Simulation summary

W2TeSe3 (P3m1, No. 156) by GW (G0W0 from r²SCAN) → calculated lowest direct bandgap 1.40 eV, quasiparticle renormalization factor Z at the VBM 0.76, quasiparticle weight at the conduction band minimum 0.75, bandgap calculated with spin–orbit coupling (SOC) 1.15 eV, calculated spin-orbit-corrected direct band-gap energy 1.15 eV
Pd3CaSb2 (C2/m, No. 12) by DFT-r2SCAN → absorptive part of the interband relative permittivity at 0.5 eV 63, absorptive part of the interband relative permittivity at 0.75 eV 42, absorptive part of the interband relative permittivity at 1 eV 34, absorptive part of the interband relative permittivity at 1.25 eV 26, absorptive part of the interband relative permittivity at 1.5 eV 18, absorptive part of the interband relative permittivity at 2 eV 10
CuPt5W4 (P4/mmm, No. 123) by DFT-r2SCAN → average atomic basin volume of tungsten from Bader analysis 13.5 Å^3, average atomic basin volume of platinum from Bader analysis 16.9 Å^3, average atomic basin volume of copper from Bader analysis 10.7 Å^3
Zn2IrLa2 (C2/m, No. 12) by DFT-r2SCAN → average Bader charge of La 1.34 e, average Bader charge of Ir -1.63 e, average Bader charge of Zn -0.52 e
C26H26O8 (P-1, No. 2) by r²SCAN+rVV10 shifted to the HSE06 gap → long-wavelength refractive index 1.75, optical dielectric constant 3.06, refractive index n (λ = 589 nm) 1.80, birefringence Δn at long wavelengths 0.248, birefringence Δn at 589 nm 0.282, Abbe's number 21
NbSe2ICl (P-1, No. 2) by r²SCAN+rVV10 → 4d-projected electron count per Nb site in the occupied bands 4.0, 4p-projected electron count per Se site in the occupied bands 4.1, centroid of the occupied Se 4p PDOS (E_VBM = 0) -3.64 eV, 5p-projected electron count per I site in the occupied bands 5.2, centroid of the occupied I 5p PDOS (E_VBM = 0) -2.34 eV, 3p-projected electron count per Cl site in the occupied bands 5.4
Zr3Zn2Al (Cmmm) by DFT-r2SCAN → avg. Im ε_inter for λ from 800 to 2500 nm 27
Ca2IrPt3Al4 (P-4m2) by DFT-r2SCAN (remark: metallic, and in good metals electrons carry most of the heat) → K/μ 2.99, P-wave velocity VP 4.48 km s⁻¹, vt 2.15 km s⁻¹, mean acoustic wave velocity 2.42 km s⁻¹, θD 273 K, κph,min 0.70 W m-1 K-1